Simulation summary

PBEsol + dilute-defect thermodynamics with r2SCAN vibrations gives an aluminum vacancy defect in tetragonal niobium trialuminide in I4/mmm, No. 139 (multiplicity 2, point symmetry D_4h, Strukturbericht D0_22) (remark: the same calculation in r2SCAN missed its lab check on diffusion in compounds) a log10 ceq (per lattice site) at 400 °C, stoichiometric composition of -14.6, a base-10 logarithm of the equilibrium number of defects per lattice site at 400 °C in off-stoichiometric material with 0.2 at.% excess aluminum of -17.9 and a base-10 logarithm of the equilibrium number of defects per lattice site at 400 °C in off-stoichiometric material with 0.2 at.% excess niobium of -12.1. PBEsol + dilute-defect thermodynamics with r2SCAN vibrations gives interstitial aluminum in tetragonal Re2Al in I4/mmm, No. 139 (Al interstitial forming an Al-Re dumbbell on an Re lattice site, lowest found) (remark: not checked against measurements) a log10 ceq (per lattice site) at 400 °C, stoichiometric composition of -53.9, a base-10 logarithm of the equilibrium number of defects per lattice site at 400 °C in off-stoichiometric material with 0.2 at.% excess aluminum of -48.9 and a base-10 logarithm of the equilibrium number of defects per lattice site at 400 °C in off-stoichiometric material with 0.2 at.% excess rhenium of -58.8. PBEsol + dilute-defect thermodynamics with r2SCAN vibrations predicts that Ti on Al's site in Al3Ti in I4/mmm (site of multiplicity 4 and symmetry -4m2, D022 structure) (remark: not checked against measurements) has a log10 ceq (per lattice site) at 400 °C, stoichiometric composition of -12.4, a base-10 logarithm of the equilibrium number of defects per lattice site at 400 °C in off-stoichiometric material with 0.2 at.% excess aluminum of -19.0 and a base-10 logarithm of the equilibrium number of defects per lattice site at 400 °C in off-stoichiometric material with 0.2 at.% excess titanium of -5.8. PBEsol + dilute-defect thermodynamics with r2SCAN vibrations gives interstitial platinum in cubic PtAl in P213, No. 198 (most favourable hollow-site position identified, excluding dumbbell configurations) (remark: not checked against measurements) a log10 ceq (per lattice site) at 400 °C, stoichiometric composition of -27.7, a base-10 logarithm of the equilibrium number of defects per lattice site at 400 °C in off-stoichiometric material with 0.2 at.% excess aluminum of -34.0 and a base-10 logarithm of the equilibrium number of defects per lattice site at 400 °C in off-stoichiometric material with 0.2 at.% excess platinum of -23.4. RPBE + dilute-defect thermodynamics with r2SCAN vibrations gives a gold vacancy defect in cubic purple plague in Fm-3m, No. 225 (remark: the same calculation in r2SCAN missed its lab check on diffusion in compounds) a log10 ceq (per lattice site) at 400 °C, stoichiometric composition of -11.5, a base-10 logarithm of the equilibrium number of defects per lattice site at 400 °C in off-stoichiometric material with 0.2 at.% excess aluminum of -7.8 and a base-10 logarithm of the equilibrium number of defects per lattice site at 400 °C in off-stoichiometric material with 0.2 at.% excess gold of -15.2. RPBE + dilute-defect thermodynamics with r2SCAN vibrations gives a tantalum vacancy defect in tetragonal tantalum trialuminide in I4/mmm, No. 139 (Al3Ti-type structure) (remark: the same calculation in r2SCAN missed its lab check on diffusion in compounds) a log10 ceq (per lattice site) at 400 °C, stoichiometric composition of -8.1, a base-10 logarithm of the equilibrium number of defects per lattice site at 400 °C in off-stoichiometric material with 0.2 at.% excess aluminum of -2.6 and a base-10 logarithm of the equilibrium number of defects per lattice site at 400 °C in off-stoichiometric material with 0.2 at.% excess tantalum of -12.3. PBEsol + dilute-defect thermodynamics with r2SCAN vibrations gives interstitial zirconium in orthorhombic ZrAl in Cmcm, No. 63 (most favourable hollow-site position identified, excluding dumbbell configurations) (remark: not checked against measurements) a log10 ceq (per lattice site) at 400 °C, stoichiometric composition of -24.6, a base-10 logarithm of the equilibrium number of defects per lattice site at 400 °C in off-stoichiometric material with 0.2 at.% excess aluminum of -27.4 and a base-10 logarithm of the equilibrium number of defects per lattice site at 400 °C in off-stoichiometric material with 0.2 at.% excess zirconium of -21.7. RPBE + dilute-defect thermodynamics with r2SCAN vibrations predicts that antisite tungsten on the aluminum sublattice in hexagonal Al5W in P6322, No. 182 (2-fold Wyckoff position with symmetry 3.2, lowest-energy form of this kind found) (remark: not checked against measurements) has a log10 ceq (per lattice site) at 400 °C, stoichiometric composition of -11.2, a base-10 logarithm of the equilibrium number of defects per lattice site at 400 °C in off-stoichiometric material with 0.2 at.% excess aluminum of -18.0 and a base-10 logarithm of the equilibrium number of defects per lattice site at 400 °C in off-stoichiometric material with 0.2 at.% excess tungsten of -2.8. r2SCAN + dilute-defect thermodynamics with r2SCAN vibrations gives a palladium vacancy defect in cubic PdAl in P213, No. 198 (remark: this method missed its lab check on diffusion in compounds) a log10 ceq (per lattice site) at 400 °C, stoichiometric composition of -11.7, a base-10 logarithm of the equilibrium number of defects per lattice site at 400 °C in off-stoichiometric material with 0.2 at.% excess aluminum of -7.6 and a base-10 logarithm of the equilibrium number of defects per lattice site at 400 °C in off-stoichiometric material with 0.2 at.% excess palladium of -15.8. RPBE + dilute-defect thermodynamics with r2SCAN vibrations predicts that antisite silicon on the zirconium sublattice in tetragonal dizirconium silicide in I4/mcm, No. 140 (remark: not checked against measurements) has a log10 ceq (per lattice site) at 400 °C, stoichiometric composition of -16.6, a base-10 logarithm of the equilibrium number of defects per lattice site at 400 °C in off-stoichiometric material with 0.2 at.% excess silicon of -2.7 and a base-10 logarithm of the equilibrium number of defects per lattice site at 400 °C in off-stoichiometric material with 0.2 at.% excess zirconium of -35.3. r2SCAN + dilute-defect thermodynamics with r2SCAN vibrations gives Si vacancy in YSi in Cmcm (remark: this method missed its lab check on diffusion in compounds; uses lower magnetic states in which it wasn't relaxed) a log10 ceq (per lattice site) at 400 °C, stoichiometric composition of -14.9, a base-10 logarithm of the equilibrium number of defects per lattice site at 400 °C in off-stoichiometric material with 0.2 at.% excess silicon of -22.9 and a base-10 logarithm of the equilibrium number of defects per lattice site at 400 °C in off-stoichiometric material with 0.2 at.% excess yttrium of -2.4. r2SCAN + dilute-defect thermodynamics with r2SCAN vibrations predicts that antisite palladium on the aluminum sublattice in trigonal Pd2Al3 in P-3m1, No. 164 (mult. 1, site sym. -3m.) (remark: not checked against measurements) has a log10 ceq (per lattice site) at 400 °C, stoichiometric composition of -20.3, a base-10 logarithm of the equilibrium number of defects per lattice site at 400 °C in off-stoichiometric material with 0.2 at.% excess aluminum of -22.0 and a base-10 logarithm of the equilibrium number of defects per lattice site at 400 °C in off-stoichiometric material with 0.2 at.% excess palladium of -17.9. PBEsol + dilute-defect thermodynamics with r2SCAN vibrations gives interstitial zirconium in tetragonal zirconium trialuminide in I4/mmm, No. 139 (tI16 (D0_23) structure, in an interstitial hole, non-split, lowest formation energy among the sites found) (remark: not checked against measurements) a log10 ceq (per lattice site) at 400 °C, stoichiometric composition of -28.0, a base-10 logarithm of the equilibrium number of defects per lattice site at 400 °C in off-stoichiometric material with 0.2 at.% excess aluminum of -35.6 and a base-10 logarithm of the equilibrium number of defects per lattice site at 400 °C in off-stoichiometric material with 0.2 at.% excess zirconium of -21.3. PBEsol + dilute-defect thermodynamics with r2SCAN vibrations predicts that interstitial copper in cubic copper in Fm-3m, No. 225 (copper split-interstitial pair centered on an copper lattice site, approx. ⟨100⟩-oriented) (remark: not checked against measurements) has a log10 ceq (per lattice site) at 400 °C of -21.0. RPBE + dilute-defect thermodynamics with r2SCAN vibrations predicts that Ni vacancy in Ni2Al3 in P-3m1 (remark: the same calculation in r2SCAN missed its lab check on diffusion in compounds) has a log10 ceq (per lattice site) at 400 °C, stoichiometric composition of -5.4, a base-10 logarithm of the equilibrium number of defects per lattice site at 400 °C in off-stoichiometric material with 0.2 at.% excess aluminum of -4.5 and a base-10 logarithm of the equilibrium number of defects per lattice site at 400 °C in off-stoichiometric material with 0.2 at.% excess nickel of -6.8. RPBE + dilute-defect thermodynamics with r2SCAN vibrations predicts that Al vacancy in Os2Al3 in I4/mmm (site of multiplicity 2 and symmetry 4/mmm) (remark: the same calculation in r2SCAN missed its lab check on diffusion in compounds; uses lower magnetic states in which it wasn't relaxed) has a log10 ceq (per lattice site) at 400 °C, stoichiometric composition of -25.6, a base-10 logarithm of the equilibrium number of defects per lattice site at 400 °C in off-stoichiometric material with 0.2 at.% excess aluminum of -28.7 and a base-10 logarithm of the equilibrium number of defects per lattice site at 400 °C in off-stoichiometric material with 0.2 at.% excess osmium of -22.4. RPBE + dilute-defect thermodynamics with r2SCAN vibrations predicts that interstitial scandium in cubic scandium trialuminide in Pm-3m, No. 221 (most favourable hollow-site position identified, excluding dumbbell configurations) (remark: not checked against measurements) has a log10 ceq (per lattice site) at 400 °C, stoichiometric composition of -26.5, a base-10 logarithm of the equilibrium number of defects per lattice site at 400 °C in off-stoichiometric material with 0.2 at.% excess aluminum of -32.2 and a base-10 logarithm of the equilibrium number of defects per lattice site at 400 °C in off-stoichiometric material with 0.2 at.% excess scandium of -21.0. PBEsol + dilute-defect thermodynamics with r2SCAN vibrations predicts that a silicon vacancy defect in orthorhombic hafnium disilicide in Cmcm, No. 63 (lowest among the forms found for sites of Wyckoff multiplicity 4 and point symmetry m2m) (remark: the same calculation in r2SCAN missed its lab check on diffusion in compounds) has a log10 ceq (per lattice site) at 400 °C, stoichiometric composition of -6.7, a base-10 logarithm of the equilibrium number of defects per lattice site at 400 °C in off-stoichiometric material with 0.2 at.% excess hafnium of -2.2 and a base-10 logarithm of the equilibrium number of defects per lattice site at 400 °C in off-stoichiometric material with 0.2 at.% excess silicon of -8.9. RPBE + dilute-defect thermodynamics with r2SCAN vibrations predicts that interstitial copper in orthorhombic Cu3Al in Pmmn, No. 59 (hollow-site interstitial rather than dumbbell, minimum-energy such site found, lattice a < b) (remark: not checked against measurements) has a log10 ceq (per lattice site) at 400 °C, stoichiometric composition of -17.1, a base-10 logarithm of the equilibrium number of defects per lattice site at 400 °C in off-stoichiometric material with 0.2 at.% excess aluminum of -17.2 and a base-10 logarithm of the equilibrium number of defects per lattice site at 400 °C in off-stoichiometric material with 0.2 at.% excess copper of -17.1. RPBE + dilute-defect thermodynamics with r2SCAN vibrations gives interstitial molybdenum in cubic Mo3Al in Pm-3n, No. 223 (most favourable hollow-site position identified, excluding dumbbell configurations) (remark: not checked against measurements) a log10 ceq (per lattice site) at 400 °C, stoichiometric composition of -47.7, a base-10 logarithm of the equilibrium number of defects per lattice site at 400 °C in off-stoichiometric material with 0.2 at.% excess aluminum of -49.2 and a base-10 logarithm of the equilibrium number of defects per lattice site at 400 °C in off-stoichiometric material with 0.2 at.% excess molybdenum of -46.3. r2SCAN + dilute-defect thermodynamics with r2SCAN vibrations predicts that an aluminum vacancy defect in tetragonal Al3Hf in I4/mmm, No. 139 (Strukturbericht D022, Wyckoff position of multiplicity 4, point symmetry -4m2) (remark: this method missed its lab check on diffusion in compounds) has a log10 ceq (per lattice site) at 400 °C, stoichiometric composition of -19.3, a base-10 logarithm of the equilibrium number of defects per lattice site at 400 °C in off-stoichiometric material with 0.2 at.% excess aluminum of -22.6 and a base-10 logarithm of the equilibrium number of defects per lattice site at 400 °C in off-stoichiometric material with 0.2 at.% excess hafnium of -18.0. RPBE + dilute-defect thermodynamics with r2SCAN vibrations gives antisite ruthenium on the aluminum sublattice in cubic ruthenium aluminide in Pm-3m, No. 221 (remark: not checked against measurements; uses lower magnetic states in which it wasn't relaxed) a log10 ceq (per lattice site) at 400 °C, stoichiometric composition of -7.4, a base-10 logarithm of the equilibrium number of defects per lattice site at 400 °C in off-stoichiometric material with 0.2 at.% excess aluminum of -12.0 and a base-10 logarithm of the equilibrium number of defects per lattice site at 400 °C in off-stoichiometric material with 0.2 at.% excess ruthenium of -2.7. RPBE + dilute-defect thermodynamics with r2SCAN vibrations gives antisite aluminum on the molybdenum sublattice in rhombohedral Al5Mo in R-3c, No. 167 (remark: not checked against measurements) a log10 ceq (per lattice site) at 400 °C, stoichiometric composition of -6.2, a base-10 logarithm of the equilibrium number of defects per lattice site at 400 °C in off-stoichiometric material with 0.2 at.% excess aluminum of -2.7 and a base-10 logarithm of the equilibrium number of defects per lattice site at 400 °C in off-stoichiometric material with 0.2 at.% excess molybdenum of -18.0. RPBE + dilute-defect thermodynamics with r2SCAN vibrations predicts that W vacancy in W in Im-3m (remark: the same calculation in r2SCAN missed its lab check on diffusion in compounds, but not in pure metals) has a log10 ceq (per lattice site) at 400 °C of -23.8.